Calculated properties

optB86b-vdW predicts that CuAgHf [P4/mmm, tetragonal] has a N(E) within ~0.4 eV of EF of 0.479 states/eV per atom.
PBEsol predicts that PbAlCa4Ba2 [P-1, triclinic] has an enthalpy of formation of -0.3 eV/atom.
r2SCAN predicts that Ge substituting for In (site 3 of 5) in In5Ga2As2Sb5 [Cm] (1 in 15) has a N(E) within ~0.4 eV of EF of 0.104 states/eV per atom.
PBEsol gives a neutral Ga-on-Ag antisite in Mg6Ag2Ga [P-3m1] (36-atom cell, from the pure elements) a ΔEf of 0.3 eV.
optB88-vdW predicts that a (110)-cut slab of Al2NiTa (around 8 Å in thickness, indices relative to the ordered structure's axes) has a N(E) within ~0.2 eV of EF of 0.508 states/eV per atom.
r2SCAN predicts that KNaTl2Br4 [P2/m] has a calculated largest energy gap near the Fermi level of 3.380 eV and a calculated highest occupied to lowest unoccupied eigenvalue gap of 3.380 eV.
HSE06 predicts that a (001) film of TaRh2 (about 12 Å thick, with Co for the outermost Rh) has a N(E) within ~0.2 eV of EF of 0.396 states/eV per atom.
r²SCAN+rVV10+SOC gives Mo2Ti [P-3m1, trigonal] (remark: doubtful: it includes the strain energy of another functional's geometry) an enthalpy of formation of -0.1 eV/atom.
PBEsol gives the neutral Au vacancy in In2Ag5Au [Pbam, orthorhombic] (32-atom supercell) a N(E) within ~0.4 eV of EF of 0.297 states/eV per atom.
HISS gives the (110) surface of Mg2SSe [I-42d] (10.2 Å film) an electron affinity (EA) of 2.8 eV.
rev-vdW-DF2 predicts that a (110)-oriented Bi4Rh surface [P4/nbm, tetragonal] (t_film = 19.9 Å) (remark: doubtful) has a N(E) within ~0.2 eV of EF of 0.514 states/eV per atom.
MS2 gives a free-standing 2D crystal of HfTe2 [R-3m, rhombohedral] (number of layers: 1) a N(E) within ~0.2 eV of EF of 0.266 states/eV per atom.